| crystal | symmetry | functional | minimum atomic pair distance r$_{min}$ [Å] |
|---|---|---|---|
| monoclinic GeSiN$_{2}$O | P2$_{1}$ | DFT-PBEsol | 1.634 |
| monoclinic ScInS$_{3}$ | Cm | DFT-PBE | 2.476 |
| monoclinic BaSeS | Cc | DFT-PBEsol | 2.287 |
| monoclinic Ag$_{2}$CO$_{3}$ | - | DFT-r2SCAN | 1.288 |
| monoclinic GeCSi$_{6}$ | Cm | DFT-r2SCAN | 1.916 |
| AgIn | C2/m | DFT-r2SCAN | 2.864 |
| monoclinic TiMoAl$_{6}$ | C2/m | DFT-PBE | 2.693 |
| monoclinic Ta$_{2}$VC$_{3}$ | C2/c | DFT-PBEsol | 2.090 |
| monoclinic ZrTi$_{5}$N$_{6}$ | C2/m | DFT-PBEsol | 2.047 |
| monoclinic ordered Sb$_{2}$Se$_{1.5}$Te$_{1.5}$ | C2/m | DFT-PBEsol | 2.762 |
| monoclinic TaVO$_{5}$ | P2$_{1}$/m | DFT-PBEsol | 1.602 |
| Cd2ZnS2Se | Cm | DFT (LDA) | 2.284 |